Computed values

compound & symmetry & system & theory & result \\
\hline
4Hb-TaSe2 & P63/mmc & (10-10) biaxial strain, ε_∥ = +2.4%, ε_⊥ = 0 & TM & density of states within about 0.4 eV of the Fermi level 0.562 states/eV per atom \\
BiSn2Au6Ni3 & P3m1 & - & HSE06 & density of states within about 0.4 eV of the Fermi level 0.366 states/eV per atom \\
RuCo2Ni2Si10 & R3m & - & r²SCAN+rVV10 & density of states within about 0.4 eV of the Fermi level 0.253 states/eV per atom \\
Ni7PdPtMn3 & Pmmm & - & PBEsol & density of states within about 0.4 eV of the Fermi level 1.117 states/eV per atom; spin polarisation near the Fermi level 9.57 %; largest spin moment on one atom 3.288 μB \\
C12H8N2Te4 & P-1 & (001) biaxial strain, ε_∥ = +2%, ε_⊥ = 0 & r²SCAN+D3(BJ) & density of states within about 0.4 eV of the Fermi level 0.089 states/eV per atom; energy relative to the unstrained cell 1.093 meV/atom; mean in-plane stress, positive in tension 0.686 GPa \\
TaWSi4C6 & P3m1 & - & PBEsol & density of states within about 0.4 eV of the Fermi level 0.308 states/eV per atom \\
In2AlSb3 & Imm2 & uniaxial [100] strain of +1% & r²SCAN & density of states within about 0.4 eV of the Fermi level 0.321 states/eV per atom; energy relative to the unstrained cell 1.016 meV/atom; uniaxial stress, positive in tension 1.297 GPa \\
Ba3Nb2TiO9 & P-3m1 & at 10 GPa & vdW-DF-cx & density of states within about 0.4 eV of the Fermi level 0.217 states/eV per atom \\